## HfO2 [Pca21], indium diffusing interstitially, path: the lowest for long-range travel along one line, charge +3
PBEsol results
remark: depends on the cell's size; not checked against measurements
lowest principal value of the saddle's elastic dipole less the ground state's orientation average (positive if it expands the crystal): -13.3 eV
middle principal value of the saddle's elastic dipole less the ground state's orientation average (positive if it expands the crystal): 0.9 eV
highest principal value of the saddle's elastic dipole less the ground state's orientation average (positive if it expands the crystal): 20.8 eV

## amorphous Al2O3 with 7.2 OH per 100 Å² of surface, reaction benzaldehyde → benzaldehyde* (bound by its C and its O), slab cell with a surface area of 1.11 nm²
optB88-vdW//r2SCAN+rVV10 results
remark: r2SCAN+rVV10 missed its lab check on barriers; one patch of a glass that a learned potential made; the slab has a lower form
activation barrier (from the adsorbed state): 1.07 eV
transition-state energy (relative to the separated reactants): -0.24 eV